First-principles data

InGaSSe, sheet / HSE06@PBE / theoretical minimum direct band gap: 3.029 eV
Ba3P2O2Te6 [P-3m1] / HSE06 hybrid DFT / theoretical minimum direct band gap: 0.451 eV
C16H16N2Te4 [P-1] / HSE06+D3(BJ) / theoretical minimum direct band gap: 1.127 eV
LiAl2NbO6 [R3] / HSE06 hybrid DFT / theoretical minimum direct band gap: 5.304 eV / mh* (harmonic average over directions): 2.145 mₑ
MgAgAlSe3 [Cm] / GGA-PBEsol / theoretical minimum direct band gap: 0.802 eV
BiF3 [Cmcm] / DFT-LDA / theoretical minimum direct band gap: 4.876 eV
CTe2 [Pbcn] / r²SCAN+D3(BJ) / theoretical minimum direct band gap: 1.041 eV
Ba2Sc2O5 [Pbam], at 6 GPa / HSE06 hybrid DFT / theoretical minimum direct band gap: 4.454 eV / median optical transition energy: 10.46 eV
ordered MgSe0.8Te0.2 [I4/m] / QSGW / theoretical minimum direct band gap: 3.246 eV
Ca2SnO4 [Pbam], biaxial ε∥ = +3%, (100) plane / r2SCAN meta-GGA / theoretical minimum direct band gap: 3.164 eV; vs expt.: unstrained Ca2SnO4 (Pbam): band gap = 5.05 eV
ZnMg4SeTe4 [Imm2] / HSE06 hybrid DFT / theoretical minimum direct band gap: 2.689 eV
PbMgS2 [P3m1], under 4 GPa / HSE06@PBE / theoretical minimum direct band gap: 1.934 eV
Sc2H2ClBr3 [P3m1] / LDA (VWN) / theoretical minimum direct band gap: 2.655 eV
C2H9N4O4P [Cc] / HSE06+D3(BJ) / theoretical minimum direct band gap: 6.425 eV
In3GaTeSe3 [R3m] / HSE06+D3 / theoretical minimum direct band gap: 0.887 eV
Na2PbBr4 [C2/m] / HSE06 hybrid DFT / theoretical minimum direct band gap: 3.837 eV
Cs2RbTl3I6 [C2/m] / DD-r²SCANH / theoretical minimum direct band gap: 4.863 eV
C6H7N3OS [P21/c], under 1 GPa / DD-r²SCANH / theoretical minimum direct band gap: 4.526 eV
In2Ga2B4AsP7 [P1], ordered P1 structure with 32% unlike-atom pairs / HSE06 hybrid DFT (remark: doubtful: a label or description may not fit the structure that was computed) / theoretical minimum direct band gap: 1.073 eV
SrBi2O6 [P-31m], under uniaxial strain of +3% in the [11-20] direction / HSE06 hybrid DFT / theoretical minimum direct band gap: 2.679 eV / median optical transition energy: 8.506 eV
perovskite RbCaH3, biaxial ε∥ = +0.8%, (001) plane / r2SCAN meta-GGA / theoretical minimum direct band gap: 3.768 eV
Ti2SnPtS8 [P3m1], -2.4% biaxial (0001) strain at constant perpendicular cell length / MN15 / theoretical minimum direct band gap: 2.775 eV
Cu2CdSnTe4 [I-42m], under uniaxial strain of +3% in the [100] direction / HSE06 hybrid DFT / theoretical minimum direct band gap: 0.590 eV
Rb5CuAs2 [R-3m], on the lattice of Cs5CuAs2 / HSE06 hybrid DFT / theoretical minimum direct band gap: 0.864 eV